Zr3Au2In (P4/mmm), Ti substituting for Zr (next to 4 Au, 4 In and 4 Zr), 1 in 12 by r2SCAN+SOC -> density of states within about 0.4 eV of the Fermi level 0.879 states/eV per atom
CsCl-type ruthenium aluminide, point defect Mg_Al, 1-in-16 replacement by HSE06 -> density of states within about 0.4 eV of the Fermi level 0.619 states/eV per atom
Ga4Pd6Y (P-6m2), neutral point defect Y_Pd (4-fold site), simulation box of 33 atoms by optB88-vdW -> density of states within about 0.4 eV of the Fermi level 0.409 states/eV per atom
As2CaCu6 (P4/mmm), neutral point defect v_As, simulation box of 36 atoms by optPBE-vdW -> density of states within about 0.4 eV of the Fermi level 0.311 states/eV per atom
AlCo8Nb2Ni (P3m1), point defect Au_Co (site 4 of 4), 1-in-24 replacement by r2SCAN -> density of states within about 0.4 eV of the Fermi level 0.939 states/eV per atom, spin polarisation near the Fermi level -42.06 %, net spin moment of the cell 40.41 μB, largest spin moment on one atom 1.925 μB
Ag5Cu4 (P31m), point defect Cd_Ag (next to 8 Ag and 4 Cu), doped with 20% cadmium by r2SCAN -> density of states within about 0.4 eV of the Fermi level 0.271 states/eV per atom
CNTiZr (R3m) by SG4 -> density of states within about 0.4 eV of the Fermi level 0.300 states/eV per atom
La3O12SrTi4 (Pmm2), point defect F_O (site 2 of 6), 1-in-24 replacement by HSE12 (remark: doubtful: the cell isn't fully relaxed) -> density of states within about 0.4 eV of the Fermi level 0.211 states/eV per atom
MgNNiRh2 (P4/mmm), neutral point defect v_Ni, simulation box of 30 atoms by r2SCAN -> density of states within about 0.4 eV of the Fermi level 0.652 states/eV per atom
AlCuGa2Sr (I-4m2), point defect Si_Ga, 1-in-10 replacement by HSEsol -> density of states within about 0.4 eV of the Fermi level 0.275 states/eV per atom
NbRu2NiAl2 (Amm2) by r2SCAN+SOC -> density of states within about 0.4 eV of the Fermi level 0.524 states/eV per atom
orthorhombic CuO2Sr, point defect Sc_Sr, 1-in-8 replacement by PBEsol -> density of states within about 0.4 eV of the Fermi level 0.220 states/eV per atom
ordered Sr0.25Ca0.75Ag (Pmm2), neutral point defect Sr_Ca (site 3 of 3), simulation box of 32 atoms by r2SCAN -> density of states within about 0.4 eV of the Fermi level 0.534 states/eV per atom
Ru4NiAl5 (P4/mmm), Cu substituting for Ni, 1 in 4 by r2SCAN -> density of states within about 0.4 eV of the Fermi level 0.584 states/eV per atom
Al2N2TaTi3 (P3m1), neutral point defect v_Al (next to 6 Al and 6 Ti), simulation box of 32 atoms by PBEsol -> density of states within about 0.4 eV of the Fermi level 0.541 states/eV per atom
MgSc4Se8Y (R3m), point defect S_Se (next to 1 Mg and 3 Sc), 1-in-16 replacement by MS-B86bl -> density of states within about 0.4 eV of the Fermi level 0.502 states/eV per atom
AgAl2Mn (P4/mmm) by vdW-DF2 -> density of states within about 0.4 eV of the Fermi level 0.492 states/eV per atom, spin polarisation near the Fermi level -19.19 %, largest spin moment on one atom 2.124 μB
BiMg2Pd (P4/mmm), point defect Ag_Mg, 1-in-16 replacement by MS-B86bl -> density of states within about 0.4 eV of the Fermi level 0.343 states/eV per atom
WRuO4 (Cmmm), neutral O vacancy (next to 2 Ru and 1 W), 24-atom cell by LDA -> density of states within about 0.4 eV of the Fermi level 0.513 states/eV per atom
GePbPd6Sc (P-6) by r2SCAN+rVV10 -> density of states within about 0.4 eV of the Fermi level 0.302 states/eV per atom, energy of mixing from ScPd6Ge2 and ScPd6Pb2 in the P-62m structure 13.94 meV/atom
InPd3 (Pm-3m) by LDA -> density of states within about 0.4 eV of the Fermi level 0.760 states/eV per atom
AuPd3Sb6Sn2 (R-3), neutral point defect Sb_Sn, simulation box of 24 atoms by vdW-DF-cx -> density of states within about 0.4 eV of the Fermi level 0.422 states/eV per atom
Au2Co3Ta2 (R-3m), neutral point defect Co_i, simulation box of 28 atoms by PBEsol (remark: doubtful) -> density of states within about 0.4 eV of the Fermi level 0.781 states/eV per atom, spin polarisation near the Fermi level -0.93 %, net spin moment of the cell 0.248 μB, largest spin moment on one atom 0.930 μB
Fe5Al8 (I-43m) by PBEsol -> density of states within about 0.4 eV of the Fermi level 0.552 states/eV per atom, spin polarisation near the Fermi level -50.21 %, largest spin moment on one atom 1.770 μB